Relaxed structures from a DFT study of these cases:
- As on Ga's site with added H near the interface of Al2O3 on cation-terminated In0.5Ga0.5As(001)
- As on Ga's site near the interface of Al2O3 on cation-terminated In0.5Ga0.5As(001)

They can include metastable forms and reference structures, such as a clean host or a free molecule. Learned potentials proposed many of the starting structures, and made any amorphous part.

A periodic cell (Al58As49Ga27H3In28O98, charge +2, net moment 1 μB), relaxed in r2SCAN:
263
Lattice="11.849 0 0 0 11.7451 0 0.4268 0.5867 31.418" pbc="T T T"
In 0.469 0.124 0.034
In 6.55 5.627 0.003
Ga 9.113 3.142 0.09
O 7.879 10.604 0.128
Ga 2.659 3.319 0.224
In 11.451 6.612 0.261
In 6.134 0.075 0.435
Ga 8.986 9.288 0.83
Ga 2.923 9.187 0.852
As 4.384 4.761 1.502
As 7.642 1.832 1.64
As 10.262 4.734 1.656
As 7.542 7.481 1.734
As 1.683 1.679 1.823
As 1.557 7.485 1.824
As 10.552 10.804 1.875
As 4.428 10.658 2.002
In 0.049 3.239 3.1
In 5.922 3.291 3.061
Ga 9.009 0.399 3.193
Ga 3.11 6.101 3.175
Ga 8.889 6.098 3.237
In 6.008 8.984 3.258
In 0.087 9.137 3.296
Ga 3.008 0.369 3.391
As 1.693 4.653 4.612
As 7.639 10.575 4.593
As 4.463 1.826 4.711
As 10.295 1.867 4.688
As 7.524 4.647 4.684
As 4.339 7.62 4.71
As 10.303 7.599 4.665
As 1.692 10.559 4.785
In 6.038 0.271 6.119
In 11.859 0.326 6.119
Ga 3.028 3.244 6.145
In 0.098 6.143 6.098
In 5.972 6.167 6.149
Ga 8.963 9.129 6.098
Ga 8.92 3.254 6.182
Ga 3.035 9.099 6.225
As 7.603 1.734 7.64
As 1.626 1.774 7.575
As 4.381 4.701 7.618
As 10.329 4.713 7.607
As 1.657 7.609 7.629
As 7.583 7.691 7.56
As 4.425 10.581 7.628
As 10.315 10.563 7.607
Ga 2.973 0.302 9.019
Ga 8.974 6.26 9.002
Ga 8.968 0.271 9.103
In 5.987 3.234 9.071
In 11.888 3.215 9.101
Ga 3.023 6.156 9.088
In 6.001 9.106 9.116
In 11.897 9.088 9.088
As 7.608 4.813 10.423
As 4.309 1.772 10.457
As 1.637 4.713 10.545
As 1.648 10.567 10.531
As 10.315 1.726 10.603
As 4.406 7.595 10.556
As 10.339 7.607 10.588
As 7.628 10.543 10.6
In 5.894 0.289 11.873
Ga 8.95 3.373 11.876
Ga 3.007 3.252 11.972
In 6.032 6.155 12.048
Ga 2.99 9.053 11.965
In 11.943 0.271 12.087
In 11.912 6.121 12.105
Ga 8.946 9.027 12.071
As 7.142 2.244 13.054
As 4.412 10.486 13.356
As 1.69 1.81 13.483
As 4.354 4.718 13.464
As 1.664 7.633 13.539
As 10.347 4.58 13.562
As 7.672 7.534 13.584
As 10.469 10.347 13.567
H 8.091 1.373 13.894
Ga 3.106 12.005 14.743
Ga 3.047 6.159 14.93
In 6.057 9.143 14.874
As 9.233 11.947 14.988
In 11.942 3.141 15.126
In 5.849 3.313 15.052
Ga 9.041 6.024 15.091
In 11.885 8.862 15.193
As 1.664 10.67 16.2
As 4.533 1.446 16.337
As 7.602 10.722 16.328
As 4.548 7.578 16.381
As 7.659 4.495 16.538
As 1.803 4.673 16.469
As 10.541 1.42 16.668
As 10.411 7.339 16.753
Ga 2.95 9.052 17.443
Ga 8.845 9.051 17.572
Ga 3.11 2.892 17.654
In 6.449 6.43 17.813
Ga 8.899 2.749 17.995
O 1.566 7.991 18.142
In 0.678 12.067 18.195
In 6.079 0.441 18.347
In 0.622 6.136 18.335
O 7.386 8.175 18.391
O 1.669 2.118 18.615
O 7.878 1.465 18.934
O 4.381 3.337 18.94
H 9.755 3.639 18.932
O 2.783 10.056 19.097
O 8.777 10.166 19.139
O 3.375 6.014 19.515
O 4.313 0.719 19.605
Al 1.348 8.93 19.607
O 5.743 10.289 19.631
O 0.766 4.616 19.797
Al 4.603 4.843 19.797
O 6.088 5.845 19.793
Al 7.236 9.318 19.764
O 11.493 9.32 19.782
Al 1.188 2.947 20.104
O 11.749 11.727 20.064
Al 10.23 10.656 20.158
Al 4.039 10.801 20.157
O 11.902 6.989 20.48
Al 4.407 2.253 20.607
Al 8.055 1.47 20.769
O 11.495 2.498 20.816
O 6.311 2.195 20.884
O 2.337 8.333 20.944
Al 3.145 6.814 21.011
O 9.617 0.492 21.118
O 2.646 2.936 21.104
O 7.227 8.231 21.19
Al 0.514 5.524 21.278
Al 11.041 8.345 21.336
O 4.8 4.024 21.377
Al 6.245 6.723 21.371
O 9.64 9.552 21.429
O 8.607 3.101 21.481
Al 11.464 0.868 21.7
O 3.239 10.624 21.808
Al 10.334 3.294 21.941
Al 6.747 3.687 21.906
O 7.38 11.913 21.918
O 2.177 5.666 22.01
O 4.599 6.929 21.988
O 4.347 1.192 22.182
O 11 4.917 22.23
O 1.301 0.934 22.412
O 6.974 5.437 22.35
O 9.935 7.386 22.45
Al 3.111 4.081 22.459
Al 8.534 8.558 22.499
O 0.384 9.074 22.496
Al 2.204 9.253 22.471
Al 6.025 1.073 22.627
Al 9.014 11.489 22.825
Al 2.917 12.1 22.846
O 10.892 11.447 23.063
O 11.05 2.3 23.232
O 6.562 2.688 23.351
Al 10.315 6.036 23.494
O 1.641 3.753 23.613
O 2.92 8.098 23.634
O 4.206 4.747 23.705
O 8.581 9.961 23.675
Al 1.105 2.062 23.818
Al 3.842 6.556 23.818
O 7.639 7.681 23.818
Al 11.849 10.223 23.821
O 8.863 1.176 23.948
Al 7.311 5.982 24.042
O 1.836 10.336 24.065
O 8.989 5.168 24.23
O 6.205 0.455 24.383
O 2.845 1.296 24.373
O 11.794 6.366 24.432
Al 7.359 1.78 24.616
Al 1.22 5.113 24.738
O 5.322 6.801 24.739
Al 10.35 1.667 24.895
Al 8.201 8.93 25.099
Al 2.442 8.98 25.101
O 12.128 1.455 25.241
O 6.841 4.776 25.247
O 11.056 9.544 25.232
Al 5.081 4.65 25.253
O 2.671 5.941 25.256
O 6.384 9.534 25.39
O 9.501 7.552 25.544
Al 8.576 4.134 25.706
Al 11.44 7.768 25.705
O 10.273 3.349 25.769
Al 3.732 1.463 25.901
Al 5.428 8.151 25.899
Al 6.107 11.213 25.858
O 4.67 3.023 25.975
O 7.862 2.518 26.083
O 1.28 8.311 26.213
O 3.764 8.753 26.222
O 1.07 4.303 26.315
O 9.778 12.234 26.265
O 4.602 11.794 26.548
O 8.62 9.689 26.696
Al 10.314 10.497 26.695
Al 0.769 1.045 26.851
O 4.569 5.356 26.914
Al 2.656 5.103 27.03
O 11.171 6.564 27.047
O 2.424 1.49 27.132
Al 11.447 3.663 27.085
Al 9.406 6.644 27.053
O 6.602 7.466 27.087
O 12.124 11.169 27.059
O 6.974 12.043 27.204
O 8.767 5.027 27.253
Al 8.488 1.259 27.362
Al 2.628 8.094 27.602
Al 4.895 3.659 27.745
O 11.578 2.071 27.875
O 1.948 6.449 27.989
Al 7.655 8.825 28.036
Al 5.63 6.327 28.133
O 3.139 3.809 28.221
O 10.842 9.447 28.211
Al 5.434 12.097 28.35
Al 12.136 6.204 28.445
O 4.192 7.558 28.415
O 6.083 9.709 28.445
O 4.944 2.086 28.476
O 8.864 2.649 28.549
O 6.309 4.606 28.48
O 8.889 7.453 28.466
Al 12.227 10.416 28.62
Al 8.055 4.206 28.715
O 11.766 4.495 28.684
O 1.976 9.521 28.692
Al 3.11 1.954 28.763
O 9.248 12.03 28.81
Al 10.543 1.433 29.214
O 3.73 11.903 29.152
Al 5.213 8.566 29.434
Al 10.012 8.468 29.458
O 8.454 9.486 29.532
O 6.208 7.114 29.749
O 11.453 7.18 29.677
O 11.754 11.781 29.712
Al 3.037 10.473 29.76
Al 8.084 11.146 29.779
O 6.532 12.022 29.826
O 1.748 2.143 29.93
Al 0.648 3.539 30.013
O 8.35 4.748 30.431
O 10.906 2.681 30.578
O 4.195 9.385 30.591
H 4.154 3.268 30.699
O 1.486 4.659 31.073
O 10.477 8.812 31.183
O 2.143 10.785 31.246

A periodic cell (Al58As49Ga27H3In28O98, charge +2, net moment 1 μB), relaxed in r2SCAN:
263
Lattice="11.849 0 0 0 11.7451 0 0.4268 0.5867 31.418" pbc="T T T"
In 0.468 0.12 0.048
In 6.53 5.636 0.007
Ga 9.096 3.145 0.099
O 7.888 10.608 0.138
Ga 2.66 3.32 0.231
In 11.445 6.598 0.267
In 6.137 0.065 0.459
Ga 2.906 9.167 0.846
Ga 8.982 9.279 0.844
As 4.393 4.741 1.501
As 7.656 1.814 1.654
As 10.264 4.713 1.659
As 7.542 7.466 1.735
As 1.693 1.666 1.816
As 1.557 7.461 1.824
As 10.562 10.781 1.873
As 4.425 10.623 1.996
In 0.057 3.212 3.098
In 5.928 3.267 3.057
Ga 9.032 0.362 3.199
Ga 3.12 6.076 3.168
Ga 8.888 6.068 3.227
In 6.001 8.953 3.26
In 0.089 9.111 3.294
Ga 3.016 0.343 3.379
As 1.708 4.621 4.61
As 7.652 10.525 4.594
As 4.472 1.794 4.704
As 10.321 1.827 4.695
As 7.529 4.618 4.68
As 4.346 7.579 4.72
As 10.306 7.564 4.657
As 1.697 10.534 4.777
In 6.061 0.234 6.083
In 11.899 0.297 6.128
Ga 3.049 3.208 6.134
Ga 8.929 3.207 6.148
In 0.117 6.115 6.069
In 5.983 6.121 6.147
Ga 8.959 9.056 6.096
Ga 3.034 9.063 6.199
As 1.675 1.739 7.609
As 7.602 1.708 7.625
As 4.393 4.657 7.63
As 10.342 4.669 7.566
As 1.66 7.575 7.624
As 7.593 7.609 7.6
As 4.451 10.539 7.59
As 10.314 10.527 7.582
Ga 8.957 0.216 9.047
Ga 3.077 0.26 9.008
Ga 8.985 6.126 9.008
In 11.867 9.032 9.042
In 5.997 3.181 9.073
In 11.906 3.207 9.058
Ga 3.026 6.111 9.068
In 5.985 9.051 9.079
As 4.388 1.721 10.544
As 7.637 4.669 10.501
As 4.395 7.549 10.548
As 1.703 10.48 10.451
As 7.594 10.521 10.549
As 10.286 1.721 10.558
As 1.652 4.67 10.554
As 10.343 7.516 10.551
In 0.394 0.532 11.743
Ga 8.87 8.92 11.909
In 6.001 0.262 11.993
Ga 3.05 3.234 11.982
Ga 8.981 3.264 12.026
In 6.067 6.125 11.989
Ga 2.996 9.002 11.963
In 11.934 6.084 12.095
H 11.184 11.029 13.031
As 4.37 10.469 13.348
As 4.473 4.65 13.428
As 1.691 1.845 13.549
As 7.48 1.893 13.455
As 10.33 4.637 13.597
As 1.648 7.614 13.555
As 7.604 7.553 13.562
As 10.125 10.112 13.678
Ga 3.151 6.14 14.834
Ga 3.042 11.925 14.764
As 8.956 0.38 14.898
In 5.974 9.129 14.886
In 5.895 3.224 15.085
Ga 9.003 6.115 15.103
In 11.739 3.046 15.152
In 11.769 8.726 15.235
As 1.965 4.414 16.203
As 1.498 10.633 16.181
As 4.547 1.327 16.329
As 7.485 10.779 16.317
As 4.462 7.592 16.436
As 7.633 4.539 16.539
As 10.386 1.354 16.677
As 10.334 7.294 16.855
Ga 2.837 9.103 17.5
Ga 8.835 9.117 17.52
Ga 3.168 2.74 17.647
In 6.46 6.487 17.778
Ga 8.887 2.803 17.986
In 1.631 5.803 18.242
O 1.53 7.887 18.205
In 6.106 0.443 18.348
O 7.339 8.261 18.345
In 1.18 11.752 18.522
O 1.693 2.061 18.65
O 4.354 3.39 18.933
O 7.849 1.516 18.951
H 9.682 3.687 18.98
O 2.853 10.291 18.985
O 8.743 10.217 19.13
O 3.362 6.046 19.53
O 4.339 0.794 19.624
Al 0.921 8.396 19.747
Al 7.23 9.36 19.749
O 5.75 10.34 19.665
O 0.811 4.667 19.796
Al 4.64 4.866 19.801
O 6.064 5.92 19.779
O 11.297 9.298 19.802
Al 1.189 2.958 20.104
O 11.762 11.712 20.127
Al 10.171 10.732 20.151
Al 4.073 10.868 20.162
Al 4.414 2.303 20.638
O 11.913 7.123 20.683
Al 8.044 1.525 20.772
O 11.496 2.55 20.82
O 2.331 8.402 20.85
O 6.306 2.267 20.916
O 9.619 0.57 21.105
O 2.643 2.968 21.112
Al 3.151 6.891 21.059
O 7.215 8.278 21.186
Al 0.493 5.563 21.281
O 4.777 4.085 21.383
Al 6.252 6.765 21.367
O 8.597 3.154 21.507
Al 10.906 8.47 21.468
O 9.544 9.712 21.514
Al 11.455 0.912 21.716
O 3.239 10.674 21.79
Al 10.325 3.339 21.943
Al 6.782 3.728 21.945
O 7.375 11.962 21.914
O 2.174 5.71 21.988
O 4.611 6.979 21.978
O 4.344 1.231 22.204
O 10.954 4.985 22.206
O 1.297 0.979 22.419
O 6.964 5.486 22.363
Al 2.177 9.319 22.409
Al 3.097 4.124 22.461
O 9.842 7.472 22.493
Al 8.435 8.647 22.548
O 0.356 9.179 22.492
Al 6.024 1.114 22.645
Al 9.006 11.507 22.817
Al 2.909 12.133 22.865
O 10.877 11.513 23.091
O 11.049 2.354 23.233
O 6.552 2.73 23.382
Al 10.267 6.093 23.499
O 1.618 3.809 23.602
O 2.88 8.129 23.57
O 4.186 4.784 23.716
O 8.527 10.026 23.734
Al 1.099 2.111 23.826
O 8.855 1.216 23.935
Al 3.816 6.592 23.859
O 7.589 7.739 23.851
Al 11.858 10.311 23.852
O 1.852 10.395 24.044
Al 7.253 6.042 24.073
O 8.952 5.222 24.239
O 6.2 0.484 24.39
O 2.831 1.344 24.383
O 11.765 6.413 24.412
Al 7.36 1.802 24.629
Al 1.189 5.162 24.739
O 5.316 6.854 24.729
Al 10.337 1.695 24.891
Al 2.429 9.009 25.059
Al 8.177 8.972 25.141
O 12.118 1.48 25.238
O 2.64 6.001 25.244
O 11.044 9.591 25.228
Al 5.071 4.622 25.252
O 6.818 4.804 25.256
O 6.37 9.572 25.419
O 9.488 7.593 25.55
Al 8.564 4.168 25.707
Al 11.42 7.814 25.704
O 10.266 3.387 25.759
Al 3.716 1.473 25.917
Al 5.419 8.186 25.916
Al 6.095 11.248 25.87
O 4.665 3.019 25.979
O 7.857 2.551 26.088
O 1.268 8.35 26.178
O 3.746 8.781 26.179
O 9.762 0.52 26.26
O 1.061 4.334 26.305
O 4.585 11.809 26.555
O 8.614 9.722 26.724
Al 10.3 10.534 26.71
Al 0.755 1.073 26.854
O 4.552 5.365 26.889
Al 2.645 5.127 27.032
O 11.167 6.593 27.036
O 2.41 1.508 27.143
Al 11.436 3.69 27.084
Al 9.4 6.671 27.056
O 6.614 7.479 27.072
O 12.107 11.197 27.056
O 6.961 12.08 27.21
O 8.759 5.054 27.255
Al 8.481 1.288 27.372
Al 2.619 8.127 27.571
Al 4.881 3.674 27.75
O 11.559 2.096 27.866
O 1.94 6.485 27.969
Al 5.631 6.34 28.111
Al 7.655 8.844 28.057
O 3.128 3.831 28.215
O 10.843 9.461 28.209
Al 12.131 6.229 28.439
O 4.198 7.583 28.358
O 6.079 9.716 28.445
Al 5.432 12.12 28.371
O 4.931 2.105 28.483
O 8.848 2.672 28.548
O 6.299 4.622 28.46
O 8.887 7.472 28.474
Al 12.226 10.436 28.616
Al 8.044 4.226 28.719
O 11.769 4.518 28.679
O 1.977 9.546 28.664
Al 3.099 1.97 28.778
O 9.25 12.05 28.808
Al 10.55 1.445 29.222
O 3.728 11.917 29.163
Al 5.201 8.57 29.422
Al 10.017 8.484 29.467
O 8.459 9.506 29.54
O 6.188 7.115 29.735
O 11.455 7.198 29.675
O 11.755 11.797 29.708
Al 3.033 10.481 29.756
Al 8.093 11.166 29.794
O 6.537 12.035 29.836
O 1.728 2.154 29.923
Al 0.64 3.557 30.021
O 8.334 4.756 30.435
O 10.897 2.698 30.571
O 4.176 9.374 30.575
H 4.129 3.261 30.68
O 1.489 4.673 31.072
O 10.474 8.809 31.19
O 2.13 10.773 31.237

A periodic cell (Al58As49Ga27H3In28O98, charge +2, net moment 1 μB), relaxed in r2SCAN:
263
Lattice="11.849 0 0 0 11.7451 0 0.4268 0.5867 31.418" pbc="T T T"
In 0.478 0.109 0.044
In 6.548 5.625 0.004
Ga 9.114 3.134 0.094
O 7.896 10.596 0.131
Ga 2.672 3.306 0.222
In 11.453 6.602 0.263
In 6.149 0.06 0.449
Ga 8.997 9.277 0.84
Ga 2.929 9.166 0.852
As 4.404 4.739 1.502
As 7.668 1.809 1.649
As 10.281 4.712 1.656
As 7.559 7.464 1.734
As 1.705 1.66 1.816
As 1.571 7.461 1.823
As 10.573 10.78 1.878
As 4.445 10.627 2.002
In 0.08 3.22 3.092
In 5.947 3.268 3.051
Ga 9.043 0.371 3.198
Ga 3.136 6.081 3.166
Ga 8.91 6.075 3.225
In 6.025 8.956 3.258
In 0.111 9.114 3.294
Ga 3.031 0.347 3.379
As 1.722 4.633 4.616
As 7.663 10.541 4.6
As 4.49 1.8 4.702
As 10.338 1.841 4.691
As 7.547 4.627 4.676
As 4.361 7.593 4.718
As 10.326 7.575 4.662
As 1.715 10.541 4.782
In 6.058 0.235 6.093
In 11.909 0.307 6.12
Ga 3.073 3.221 6.127
Ga 8.957 3.234 6.144
In 0.135 6.13 6.079
In 6.002 6.133 6.134
Ga 8.989 9.087 6.091
Ga 3.058 9.077 6.206
As 1.7 1.745 7.591
As 7.622 1.724 7.605
As 4.414 4.676 7.629
As 10.362 4.687 7.589
As 1.685 7.592 7.631
As 7.607 7.643 7.574
As 10.338 10.548 7.598
As 4.45 10.556 7.625
Ga 3.051 0.273 9.042
Ga 8.972 0.26 9.042
In 6.022 3.186 9.046
In 11.968 3.218 9.046
Ga 9.011 6.2 8.987
Ga 3.058 6.135 9.072
In 6.017 9.067 9.084
In 11.924 9.075 9.057
As 10.386 1.698 10.545
As 4.393 1.763 10.527
As 7.613 4.756 10.469
As 1.675 10.547 10.522
As 1.678 4.701 10.554
As 4.429 7.571 10.562
As 10.361 7.579 10.552
As 7.646 10.527 10.551
Ga 9.279 3.52 11.714
Ga 2.988 9.015 11.948
In 5.92 11.92 11.897
Ga 3.037 3.235 11.984
Ga 8.963 9.004 11.991
In 11.991 0.259 12.065
In 6.057 6.157 12.066
In 11.964 6.152 12.069
H 8.207 2.399 12.855
As 4.361 10.456 13.37
As 1.686 1.822 13.489
As 4.413 4.675 13.475
As 10.421 10.369 13.456
As 10.39 4.648 13.585
As 1.672 7.636 13.557
As 7.672 7.581 13.568
As 7.232 1.584 13.734
Ga 3.08 12.007 14.748
Ga 3.071 6.141 14.93
In 6.023 9.139 14.874
As 9.077 12.015 14.913
In 11.964 3.179 15.129
Ga 9.015 6.093 15.078
In 11.839 8.918 15.137
In 5.827 3.32 15.181
As 1.613 10.698 16.203
As 7.521 10.777 16.322
As 4.468 1.44 16.386
As 4.521 7.592 16.389
As 1.795 4.708 16.489
As 10.44 1.558 16.628
As 7.658 4.569 16.562
As 10.395 7.394 16.735
Ga 2.918 9.077 17.43
Ga 8.828 9.116 17.545
Ga 3.064 2.912 17.675
In 6.425 6.485 17.828
Ga 8.865 2.838 18.047
In 0.57 0.389 18.144
O 1.54 8.021 18.143
In 6.051 0.49 18.384
In 0.6 6.17 18.359
O 7.367 8.238 18.366
O 1.614 2.14 18.615
O 7.862 1.506 18.944
O 4.355 3.352 18.944
H 9.683 3.727 19.016
O 2.793 10.064 19.09
O 8.766 10.209 19.122
O 3.351 6.028 19.516
O 4.28 0.741 19.621
Al 1.349 8.977 19.603
O 5.74 10.33 19.643
O 0.74 4.63 19.801
Al 4.581 4.859 19.8
O 6.066 5.865 19.794
O 11.495 9.349 19.8
Al 7.232 9.352 19.767
O 11.704 11.769 20.03
Al 1.155 2.961 20.115
Al 10.211 10.675 20.157
Al 4.027 10.819 20.163
O 11.856 6.989 20.472
Al 4.378 2.27 20.624
Al 8.033 1.487 20.783
O 11.462 2.518 20.827
O 6.285 2.209 20.891
O 2.306 8.341 20.942
Al 3.117 6.824 21.015
O 9.592 0.504 21.128
O 2.619 2.948 21.106
O 7.207 8.244 21.181
Al 0.479 5.534 21.285
Al 11.025 8.356 21.334
O 4.773 4.038 21.38
Al 6.222 6.738 21.377
O 9.61 9.551 21.404
O 8.58 3.113 21.503
Al 11.436 0.886 21.703
O 3.218 10.629 21.806
Al 6.722 3.699 21.921
O 7.356 11.925 21.923
Al 10.306 3.31 21.963
O 2.146 5.676 22.009
O 4.574 6.936 21.987
O 4.322 1.2 22.193
O 10.972 4.93 22.248
O 1.279 0.942 22.408
O 6.945 5.449 22.357
Al 3.082 4.095 22.462
O 9.923 7.402 22.456
Al 8.519 8.565 22.494
O 0.365 9.078 22.501
Al 2.184 9.257 22.473
Al 6 1.078 22.64
Al 8.993 11.502 22.832
Al 2.891 12.099 22.852
O 10.874 11.447 23.052
O 11.031 2.303 23.239
O 6.534 2.693 23.361
Al 10.287 6.057 23.514
O 1.622 3.759 23.616
O 2.905 8.104 23.634
O 4.187 4.751 23.708
O 8.572 9.968 23.67
Al 1.088 2.067 23.823
Al 3.831 6.563 23.831
O 7.631 7.691 23.815
Al 11.831 10.229 23.822
O 8.845 1.185 23.953
Al 7.269 5.999 24.057
O 1.823 10.345 24.061
O 8.96 5.179 24.236
O 6.19 0.457 24.389
O 2.822 1.294 24.379
O 11.782 6.375 24.436
Al 7.34 1.786 24.624
Al 1.204 5.121 24.743
O 5.328 6.817 24.723
Al 10.332 1.673 24.907
Al 8.197 8.935 25.097
Al 2.432 8.989 25.101
O 12.112 1.453 25.243
Al 5.066 4.614 25.25
O 6.819 4.771 25.248
O 11.045 9.549 25.234
O 2.658 5.95 25.256
O 6.382 9.538 25.388
O 9.498 7.551 25.538
Al 8.56 4.139 25.708
Al 11.433 7.773 25.71
O 10.262 3.357 25.772
Al 3.718 1.446 25.906
Al 5.425 8.156 25.9
Al 6.099 11.211 25.864
O 4.662 3 25.974
O 7.852 2.521 26.087
O 1.273 8.318 26.213
O 3.758 8.753 26.215
O 9.766 0.49 26.266
O 1.061 4.303 26.315
O 4.59 11.781 26.55
O 8.616 9.688 26.695
Al 10.306 10.5 26.703
Al 0.759 1.043 26.853
O 4.561 5.342 26.9
Al 2.649 5.099 27.031
O 11.165 6.563 27.047
O 2.415 1.48 27.137
Al 11.439 3.662 27.089
Al 9.4 6.643 27.051
O 6.602 7.459 27.077
O 12.114 11.167 27.06
O 6.966 12.044 27.206
O 8.754 5.029 27.255
Al 8.481 1.261 27.37
Al 2.624 8.09 27.598
Al 4.888 3.649 27.747
O 11.568 2.067 27.873
O 1.943 6.447 27.985
Al 7.652 8.822 28.036
Al 5.628 6.319 28.123
O 3.134 3.802 28.217
O 10.839 9.441 28.21
Al 12.131 6.2 28.446
O 4.193 7.548 28.4
O 6.075 9.7 28.434
Al 5.434 12.087 28.361
O 4.939 2.077 28.476
O 6.3 4.599 28.476
O 8.886 7.452 28.463
O 8.849 2.647 28.55
Al 12.226 10.409 28.62
Al 8.046 4.203 28.72
O 11.765 4.491 28.687
O 1.975 9.516 28.688
Al 3.106 1.944 28.768
O 9.252 12.027 28.81
Al 10.552 1.42 29.222
O 3.73 11.893 29.157
Al 5.211 8.555 29.427
Al 10.01 8.462 29.46
O 8.45 9.482 29.529
O 6.208 7.106 29.74
O 11.45 7.175 29.678
O 11.758 11.772 29.715
Al 3.037 10.462 29.762
Al 8.093 11.142 29.787
O 6.537 12.011 29.833
O 1.743 2.132 29.927
Al 0.65 3.532 30.018
O 8.348 4.741 30.435
O 10.907 2.674 30.576
O 4.194 9.369 30.584
H 4.154 3.256 30.684
O 1.498 4.65 31.071
O 10.48 8.806 31.181
O 2.147 10.767 31.25
